Calculated properties

* Be2PN3 (space group Cmc2_1, #36), +1.5% [001] uniaxial strain: r2SCAN meta-GGA (remark: without LO-TO splitting) highest zone-center phonon frequency 1020 cm-1